DFT results

Formula, Space group, System, Method, Result
hcp Cd, P63/mmc, "+1.6% uniaxial strain along [0001], other dimensions held", PBEsol, mean NN distance 2.937 Å; shortest Cd–neighbor distance in the first coordination shell 2.937 Å; maximum first-shell Cd–neighbour separation r_max 3.332 Å
MgCN2, R-3m, +1.2% biaxial strain in the (0001) plane, PBE, cell volume per atom 11.6 Å^3/atom